First-principles data

crystal; space group; case; theory; remark; enthalpy of formation [eV/atom]
Sc2MnGeTe5; P3m1; -; LDA; doubtful: it includes the strain energy of another functional's geometry; -0.58
In2TeS; R-3m; -; PBEsol; doubtful: it includes the strain energy of another functional's geometry; -0.32
Ti3WSi8; Amm2; -; PBE; -; -0.40
W2S3Se; P3m1; -; PBE+D3(BJ); -; -0.84
HfPtZr2Te8; -; sheet; AM05; -; -0.62
BaPbZr2O6; P4/mmm; -; MS2; doubtful: it includes the strain energy of another functional's geometry; -2.94
Mg2In2O5; P63/mmc; -; RPBE; doubtful: it includes the strain energy of another functional's geometry; -1.92
WMoP2I2; P-6m2; -; rev-vdW-DF2; -; 0.17
SrLa2TiO6; R32; -; PBEsol; -; -3.00
Ag2CdPb; Fm-3m; -; LDA; -; 0.11
InGaS2; P63mc; -; PET-MAD-S 1.6+D3(BJ) (machine-learned potential); -; -0.77
AuScSe2; P3m1; -; PBEsol; -; -0.90
NdAu2Si2; I4/mmm; -; PBEsol; not the ground state; -0.68
Ga5P2As3; R3m; -; SevenNet-l3i5+D3(BJ) (machine-learned potential); -; -0.35
WMoTe4; -; sheet; PBE; doubtful: it includes the strain energy of another functional's geometry; -0.16
Ni4CdGe; P-6m2; -; PBE; doubtful: it includes the strain energy of another functional's geometry; 0.01